Calculated properties

At the HSE06 level, HfPt5 [Cmmm] shows a density of states within about 0.2 eV of the Fermi energy of 0.502 states/eV per atom, a Hill shear modulus of 90.37 GPa, a Young's modulus (Voigt–Reuss–Hill average) of 241.8 GPa, a Voigt-Reuss-Hill Poisson ratio ν$_{VRH}$ of 0.338, a polycrystalline longitudinal sound velocity of 4.270 km/s and a transverse elastic wave velocity in the polycrystal of 2.113 km/s.